We ran TASK on r2SCAN geometries on ZnTe (F-43m) at 6.25% Sb occupancy of the Te site (1.1×10²¹ Sb atoms per cm³) (periodic array of neutral dopants, at the undoped r2SCAN+rVV10 lattice, no spin-orbit coupling) (remark: not checked against measurements) and found that its position of the L conduction-band minimum relative to Ec before doping is 0.263 eV and its conduction valley shift (EL − Ec)_doped − (EL − Ec)_undoped is -0.029 eV.
When GaP (F-43m) with C on 6.25% of the P sites (1.5×10²¹ cm⁻³) (periodic array of neutral dopants, at the undoped r2SCAN lattice, no spin-orbit coupling) is calculated with HSE06 on r2SCAN geometries (remark: not checked against measurements), the position of the L conduction-band minimum relative to Ec before doping is 0.238 eV, the conduction valley shift (EL − Ec)_doped − (EL − Ec)_undoped is -0.046 eV and the Γ-valley energy relative to the conduction band minimum in the undoped host is 0.505 eV.
We ran LAK on r2SCAN geometries on GaP (F-43m) at 6.25% Zn occupancy of the Ga site (1.5×10²¹ Zn atoms per cm³) (periodic array of neutral dopants, at the undoped r2SCAN lattice, no spin-orbit coupling) (remark: not checked against measurements) and found that its position of the L conduction-band minimum relative to Ec before doping is 0.234 eV, its conduction valley shift (EL − Ec)_doped − (EL − Ec)_undoped is -0.025 eV, its Γ-valley energy relative to the conduction band minimum in the undoped host is 0.657 eV and its Γ-valley energy relative to the conduction band edge (doped minus undoped) is -0.017 eV.